Simulation summary

formula & space group & method & remark & strongest Raman line above 50 cm⁻¹ [cm⁻¹] \\
\hline
SbOF & P2$_{1}$2$_{1}$2$_{1}$ & r2SCAN+D4 & with a line 66% as strong at 281 cm⁻¹ & 423 \\